B3LYP-D4/C-PCM predicts that INT2 for Sn–O cleavage by H₂SO₄ in the SnO₂ cluster model Sn(OH)₃-OSn(OH)₃ in aqueous solution (3 further explicit waters, etchant at 1 mol/L, its parts already together, a path on which the metal first binds the new group; at this point: with the bond whole and a new group other than water on the metal) has a Sn–O distance to the leaving group of 2.579 Å.
B3LYP-D4/C-PCM gives the first transition state in the aqueous cleavage of the Sn-O bond of Sn(OH)3-OSn(OH)3 (a cluster model of SnO2) by HF2⁻ with NH4⁺ (3 further explicit waters, etchant at 1 mol/L, its parts already together, a path on which the metal first binds the new group; at this point: Sn-F forms and H transfer) a Sn–O distance to the leaving group of 2.157 Å, an abs(ν_imag) of 45 cm⁻¹, a d(Sn–F) of the forming bond of 3.075 Å and an angle θ between the incipient bond and the bond to the leaving group (LG) of 81 deg.
B3LYP-D4/C-PCM gives the second intermediate in the aqueous cleavage of the Sn-O bond of Sn(OH)3-OZn(OH)(H2O)2 (a cluster model of an oxide of In, Ga, Zn or Sn, such as IGZO or ITO) by H2O2 (keeping its O-O bond) (3 further explicit waters, etchant at 1 mol/L, a path on which the metal first binds the new group; at this point: with the bond whole and a new group other than water on the metal) a Sn–O distance to the leaving group of 2.506 Å.
B3LYP-D4/C-PCM predicts that the intermediate in the aqueous cleavage of the Sn-O bond of Sn(OH)3-OIn(OH)2(H2O) (a cluster model of an oxide of In, Ga, Zn or Sn, such as IGZO or ITO) by HCl (3 further explicit waters, etchant at 1 mol/L, its parts already together, a path on which the metal first binds the new group; at this point: with the bond whole and a new group other than water on the metal) has a Sn–O distance to the leaving group of 2.124 Å, a d(Sn–Cl) of the new bond of 2.462 Å and an angle θ between the newly formed bond and the bond to the leaving group (LG) of 92 deg.
B3LYP-D4/C-PCM gives the intermediate in the aqueous cleavage of the Sn-O bond of Sn(CH3)(OH)2-OSn(OH)2CH3 (a cluster model of a tin-oxo resist) by HBr (3 further explicit waters, etchant at 1 mol/L, its parts already together, a path on which the metal first binds the new group; at this point: with the bond whole and a new group other than water on the metal) a Sn–O distance to the leaving group of 2.172 Å, a d(Sn–Br) of the new bond of 2.705 Å and an angle θ between the newly formed bond and the bond to the leaving group (LG) of 167 deg.
B3LYP-D4/C-PCM gives the second transition state in the aqueous cleavage of the Sn-O bond of Sn(CH3)(OH)2-OSn(OH)2CH3 (a cluster model of a tin-oxo resist) by Cl⁻ (3 further explicit waters, etchant at 1 mol/L, a path on which the metal first binds the new group; at this point: Sn-O breaks) a Sn–O distance to the leaving group of 3.143 Å and an abs(ν_imag) of 60 cm⁻¹.